[MS2] zinc-blende SiGe (F-43m): atomic volume = 21.4 Å^3/atom
[EAM (force field)] CoNi2Cu2 (R3m), external pressure of 10 GPa: atomic volume = 10.7 Å^3/atom